{"formula": "Na7Al3O8", "sg": "P-1", "xc": "r²SCAN+rVV10", "energy gain upon hole self-trapping [eV]": 1.03, "self-trapped hole level depth [eV]": 2.41}